V$_{3}$CrAl [C2/m] / r²SCAN / maximum ρλ over the transport axes 41.0 ×10⁻¹⁶ Ω m²
YMgGa3 [Cmcm] / r²SCAN / spectral reflectance R(λ) at 450 nm 49 % / spectral reflectance R(λ) at 550 nm 46 % / spectral reflectance R(λ) at 633 nm 51 % / spectral reflectance R(λ) at 650 nm 50 %
LaFe2Ga [Pmma] / r²SCAN / La-5d N(E$_{F}$) per eV per La atom 0.61 / La-4f N(E$_{F}$) per eV per La atom 0.086 / Fe-3d N(E$_{F}$) per eV per Fe atom 0.47 / Ga-4s N(E$_{F}$) per eV per Ga atom 0.038 / Ga-4p N(E$_{F}$) per eV per Ga atom 0.37
RbZn(HSeO3)2Br [P2/c] / r²SCAN / EFG V$_{zz}$ (Se) -38.8 ×10²¹ V/m² / asymmetry parameter η of the Se EFG tensor 0.33 / EFG V$_{zz}$ (Br) 19.0 ×10²¹ V/m² / asymmetry parameter η of the Br EFG tensor 0.19 / magnitude of e²qQ/h at the Br site 142 MHz / maximum bromine nuclear quadrupole resonance (NQR) frequency 71.4 MHz